First-principles data

WC gives CoP2 (space group Pa-3) a density of states within about 0.4 eV of the Fermi energy of 0.783 states/eV per atom.
DFT-r2SCAN gives CrV2CN2 (space group Fmmm, orthorhombic) (remark: doubtful) a density of states within about 0.4 eV of the Fermi energy of 0.514 states/eV per atom and a highest spin moment of any atom of 1.958 μB.
DFT-HSE06 gives Co6NiTa2V2 (space group P3m1, trigonal) a density of states within about 0.4 eV of the Fermi energy of 0.411 states/eV per atom.
r2SCAN+rVV10 predicts that TaPt3Se8 (space group C2/m, monoclinic) (under 8 GPa) has a density of states within about 0.4 eV of the Fermi energy of 0.318 states/eV per atom.
DFT-HSE06 predicts that Zr8Fe3Pt (space group C222) (+3.6% shear strain between [001] and [010]) has a density of states within about 0.4 eV of the Fermi energy of 0.621 states/eV per atom.
DFT-r2SCAN predicts that HfZr5N6 (space group P-62m) (on the lattice of HfZr5O6) has a density of states within about 0.4 eV of the Fermi energy of 0.448 states/eV per atom, a VRH shear modulus G of 88.32 GPa, a Hill Young's modulus E_H of 235.2 GPa, a C11 of 316.3 GPa, a C12 of 228.2 GPa and a C13 of 126.8 GPa.
r2SCAN-L gives RuSn2 (space group I4/mcm, tetragonal) a density of states within about 0.4 eV of the Fermi energy of 0.680 states/eV per atom.
DFT-PBEsol gives YRu4Si6 (space group I-42m) (-4.5% uniaxial strain along [110], other dimensions held) a density of states within about 0.4 eV of the Fermi energy of 0.325 states/eV per atom, an E_strain of 31.27 meV atom⁻¹ and an applied uniaxial stress (σ > 0 for tension) of -14.69 GPa.
r2SCAN+rVV10 predicts that CaNi2Sb2O4Se2 (space group I4/mmm, tetragonal) (uniaxial ε_[110] = +2.4%, ε_⊥ = 0) has a density of states within about 0.4 eV of the Fermi energy of 0.443 states/eV per atom, an E_strain of 5.049 meV atom⁻¹ and an applied uniaxial stress (σ > 0 for tension) of 4.190 GPa.
DFT-r2SCAN gives Ba3SrTi4O10 (space group I4/mmm) a density of states within about 0.4 eV of the Fermi energy of 0.313 states/eV per atom, a spin polarisation of the electronic states near the Fermi level of 23.25 %, a VRH shear modulus G of 79.68 GPa, a Hill Young's modulus E_H of 190.5 GPa, a C11 of 284.5 GPa and a C12 of 70.27 GPa.
DFT (LDA) predicts that Ta2Ag9Ni (space group P4/mmm, tetragonal) (fixed Ta2Pt9Ni cell) has a density of states within about 0.4 eV of the Fermi energy of 1.109 states/eV per atom.
Experiment gives VPt3 (phase not stated) an ordered moment of 1 μB (for V, 1.7 K, atomically ordered). PBEsol+SOC gives D022 VPt3 (space group I4/mmm, tetragonal) (collinear AFM, moments changing sign from one (001) plane to the next) a density of states within about 0.4 eV of the Fermi energy of 0.974 states/eV per atom, a highest spin moment of any atom of 0.483 μB, a maximum absolute site-resolved orbital moment m_orb of 0.033 μB and a relative energy vs. FM start of -3.32 meV per V atom.